1. amorphous-phase Si2N2O, reaction Si-O + H2S → Si-SH + H-O of one molecule with one Si-O bond, one site picked for a low-lying TS, d(Si–O) = 1.63 Å, ∠Si–O–Si = 122°, attacked Si bound to 3 O + 1 N, leaving O to 2 Si: r²SCAN+rVV10 (remark: a learned potential made the glass) zero-point vibrational energy correction for the pre-reactive complex with respect to the separated molecule and glass 0.09 eV
2. Al2 Cu1 (No. 140), vacancy-oxygen pair (V(Cu)–O(i)): PBEsol + defect scattering theory (remark: not checked against measurements) average residual resistivity per at.% over crystal directions, dilute limit 10.9 μΩ cm per at.%
3. cubic Dy2O3, iron interstitial, Δμ_i = 0 for all elements, relative to the elemental phases: r²SCAN with HSE06 band edges (remark: a lower state may be missing; the guest's 4f shell is frozen; not checked against measurements) defect formation energy at mid-gap 2.40 eV, favored charge state for the Fermi level at the gap center 2 e
4. amorphous-phase HfSiO4, reaction Hf-O + H2S → Hf-SH + H-O of one molecule with one Hf-O bond, at a typical 2.06 Å bond making Hf–O–Hf angles of 111° and 115°, target Hf bonded to 6 O, leaving O to 3 Hf: PBE0-D3(BJ) on r²SCAN+rVV10 geometries (remark: a learned potential made the glass; the attacked bond doesn't fully break) calculated gamma-point energy gap of the simulation cell at the TS geometry 5.42 eV, calculated zone-centre energy gap of the cell at the product geometry 5.31 eV
5. rhombohedral perovskite LaAlO3, nitrogen-on-oxygen substitution, net spin moment: 1 μB for charge +4, 0 μB for charge +3: r²SCAN (remark: it has rearranged away from the named sites; one charge would lose its carrier to a band; from an extrapolated curve; such values missed their lab check) lattice relaxation energy in charge state +4, starting from the relaxed structure of charge state +3 1.15 eV, Huang–Rhys S of the final charge state +4 after a vertical transition at the geometry of charge state +3 33
6. clean Ir(111) surface, band of the rock of CH3 bonded to Ir (2 modes per cell) at the reacting site before the step Me* → CH2* + H* (earlier: Me is adsorbed alone), computational cell 1.0 nm² in area: GGA-PBEsol (remark: such values missed their lab check in r2SCAN+rVV10) mean harmonic wavenumber weighted by IR intensity 725 1/cm
7. reaction Ni(tmeda)Cl2(g) + 4/7 N2O(g) → Ni(s) + 6/7 tmeda(g) + 2/7 HCN(g) + 4/7 CO(g) + 4/7 N2(g) + 2 HCl(g), tmeda: tetramethylethylenediamine: ωB97M-V with measured sublimation enthalpies (remark: this method missed its lab check) Δ_rH(298 K) 0.47 eV
8. α-Al2O3 (No. 167), yttrium-carbon pair (Y(Al)–C(O)), charge +1, spin 1/2, about C1 symmetry, nucleus: O with 4 Al at 1.84 to 1.99 Å, 2.49 Å from the atom with the most spin: HSE (remark: a lower, rearranged state exists) l = 1 component of the spin population in the atom's PAW sphere 0.048 electrons
9. clean Co(0001) surface, surface Co atom (bonded to 9 Co, and to S of the adsorbate; 0.1 Å above the adsorbate-free surface's top heavy atom; one of 3 alike) beside reacted SOCl2 (split into S (on Co), O (on Co) and 2 × Cl (on Co)), adsorbed at an areal density of 1.19/nm²: PBEsol ΔSCF on r²SCAN+rVV10 geometries (remark: other products may be lower; about the mean of a spin-split line) Co 2p3/2 chemical shift referenced to the substrate's own Co 2p3/2 line -0.13 eV
10. single adatom of Al at a step of type A (square microfacet) on Ag(111): GGA-PBEsol (remark: the same calculation in r2SCAN+rVV10 missed its lab check on metal adatoms; the adatom is metastable, as it's lower once it enters or rearranges the surface) step-foot adsorption energy, E_ads = E(slab+atom) − E(slab) − E(atom) -3.839 eV
11. cluster of 5 Pt atoms on a single layer of 1T-PtSe2, most stable structure that is 3D or stands on the surface: r²SCAN+rVV10 shortest Pt-Pt distance in the cluster 2.53 Å, closest contact with a surface Se atom 2.32 Å, total Bader charge of the cluster -0.26 e, net Hirshfeld spin moment of the cluster 1.8 Bohr magnetons, cluster–support adhesion energy, E_adh (gas-phase cluster fixed in the adsorbed geometry as reference, positive for binding) 6.25 eV
12. amorphous In-Ga-Zn oxide (In:Ga:Zn = 1:2:1), O atom (bonded to 1 In, 1 Ga and 1 Zn; 2.86 Å from the defect) at interstitial H (charge -1; as H on metal; nearest metals Ga at 1.7 Å, In at 2.1 Å, Zn at 3.5 Å, Ga at 3.6 Å and Ga at 3.8 Å): HSE06 on r²SCAN geometries (remark: such values missed their lab check; a learned potential made the glass; usually not the lowest form at this charge; includes a lasting rearrangement of the glass) C_Q(¹⁷O) 5.64 MHz
13. gas-phase dissociation ZrCp(OH)2 → ZrCp(OH) + OH: CCSD(T)//ωB97X-D3(BJ) (remark: not checked against measurements) bond dissociation energy at 0 K 5.51 eV
14. near-interface In_Hf in an a-HfO2/a-InGa3Zn2O8 stack, 2.2 Å from interface 2 in a-HfO2, coordinated by 6 O: TASK (remark: one site in one model; a metastable level in HSE06; the glass itself may hold the carrier; involves a charge at which the stack's own anions bond to each other; the same calculation in HSE06 missed its lab check) ε(+1/0) − E_VBM, a-InGa3Zn2O8 0.23 eV
15. N5 Ta4 (No. 87), boron interstitial, ground-state configuration, B adjacent to 3 N: r²SCAN Bader charge on B 2.15 e, QTAIM atomic basin volume of B 2.2 Å^3
16. a 3-atom Fe cluster on bare GaN(10-10), lowest form found, unreacted with the surface: r²SCAN+rVV10 (remark: this method missed its lab check) formation energy per atom relative to the bulk metal 1.57 eV, mean adsorption energy per atom relative to free atoms (positive = exothermic) 3.31 eV
17. wurtzite AlN (P63mc), B on Al's site next to Ca on Al's site, charge 0, spin 1/2, about Cs symmetry, nucleus: N with 4 Al at 1.87 to 1.89 Å, 2.9 Å from the atom with the most spin, mean of 2 alike: HSE ¹⁴N principal hyperfine coupling constant (smallest in magnitude) 1.22 MHz, ¹⁴N A-tensor eigenvalue of intermediate magnitude 1.23 MHz, A(¹⁴N) principal value (largest in magnitude) 8.62 MHz, core-polarization contribution to the ¹⁴N isotropic hyperfine coupling constant -2.29 MHz
18. amorphous Ga-Zn oxide (Ga:Zn = 1:2), O atom (bonded to 3 Zn; 2.99 Å from the defect) at interstitial H (charge +1; as a hydroxyl; nearest metals Zn at 2.3 Å, Zn at 2.4 Å, Ga at 2.6 Å, Zn at 2.7 Å and Zn at 3.1 Å): r²SCAN (remark: not checked against measurements; a learned potential made the glass; includes a lasting rearrangement of the glass; without the cell's charged background, about 0.2 eV higher per unit of positive charge; with the core hole its sign may differ) initial-state O 1s core-level binding energy shift relative to the O average in the defect-free film -0.65 eV, O 1s binding energy shift in the initial-state approximation, relative to the same atom without the defect -0.05 eV
19. alpha-quartz SiO2, lithium-aluminum pair (Li(i)–Al(Si)), charge -1, spin 1/2, about C1 symmetry, nucleus: O with 2 Si at 1.66 to 1.73 Å and 1 Li at 1.83 Å, 1.73 Å from the atom with the most spin: HSE (remark: this charge is never the stable one) ¹⁷O isotropic hyperfine coupling constant -158 MHz, uniaxial hyperfine constant b of the oxygen-17 nucleus (A∥ = a + 2b) -29.8 MHz, spin density integrated over the atom's Voronoi cell 0.177 electrons, spin-up minus spin-down s occupation in the atom's PAW sphere 0.017 electrons, l = 1 component of the spin population in the atom's PAW sphere 0.127 electrons
20. diamond cubic Si (No. 227), indium-carbon pair (In(Si)–C(Si)), charge 0, spin 1/2, about Cs symmetry, nucleus: In with 1 C at 2.31 Å and 3 Si at 2.56 to 2.61 Å, part of the defect, 2.61 Å from the atom with the most spin: HSE (remark: the cell is far too small for this state) spin density integrated over the atom's Voronoi cell 0.064 electrons, spin-up minus spin-down s occupation in the atom's PAW sphere -0.001 electrons, l = 1 component of the spin population in the atom's PAW sphere 0.077 electrons, d-orbital spin population in the atom's PAW sphere 0.012 electrons
21. clean (11-20) surface of InN, reaction Al(CH3)3(g) → Al(CH3)2* + CH3* (dissociative adsorption; Al(CH3)2 goes to the N atom and CH3 to the In atom) at two bonded surface atoms (bare In and bare N), slab model with a 1.40 nm² lateral cell: RPBE//r²SCAN+rVV10 (remark: r2SCAN+rVV10 missed its lab check on barriers; the saddle covers only part of the step; the saddle may be that of another motion) activation barrier from the adsorbed state 0.31 eV, apparent barrier referenced to separated reactants -0.87 eV, barrier for the reverse reaction 0.30 eV
22. amorphous In-Ga-Zn oxide (In:Ga:Zn = 1:4:1), O atom (neighbours Ga at 1.89 Å (which has 4 O), Ga at 1.90 Å (5 O), In at 2.18 Å (6 O)), defect-free, quenched sample 1, 1 eV broadening, energy scale calibrated to ZnO's measured peak: r²SCAN with half a core hole (remark: not checked against measurements; a learned potential made the glass) σ_peak (O K-edge absorption, 1st of 3 peaks) 1.17 Mb, maximum cross-section σ_max of O K-edge absorption peak 2 of 3 0.96 Mb, oxygen K-edge X-ray absorption cross section at peak 3 of 3 1.15 Mb
23. low-density non-crystalline InGaZnO4 (mass density 5.24 g/cm³), O atom (neighbours Ga at 1.86 Å (which has 4 O), Zn at 1.94 Å (4 O), In at 2.21 Å (6 O)), quenched, defect-free, sample ID 5, 1 eV broadening applied, energy calibrant: measured ZnO peak: r²SCAN with half a core hole (remark: not checked against measurements; a learned potential made the glass) σ_peak (O K-edge absorption, 1st of 5 peaks) 1.02 Mb, maximum cross-section σ_max of O K-edge absorption peak 2 of 5 1.01 Mb, oxygen K-edge X-ray absorption cross section at peak 3 of 5 0.84 Mb, absolute height of the 4th of 5 oxygen K-edge XAS peaks 0.60 Mb, absolute height of the 5th of 5 oxygen K-edge XAS peaks 0.62 Mb
24. β-Ga2O3 (C2/m), Fe on Ga's site next to S on O's site, charge +2, spin 5/2, on the O site with 3 Ga at a mean 1.91 Å and the Ga site with 6 O at a mean 2.00 Å, about C1 symmetry, nucleus: S with 1 O at 1.67 Å, 2 Ga at 2.25 to 2.37 Å and 1 Fe at 2.63 Å, part of the defect, 2.63 Å from the atom with the most spin: HSE (remark: the isotropic part lacks core polarization) sulfur-33 hyperfine interaction principal value closest to zero 10.8 MHz, intermediate-magnitude principal value of the ³³S hyperfine tensor 11.6 MHz, ³³S HFC tensor principal component (largest in magnitude) 15.4 MHz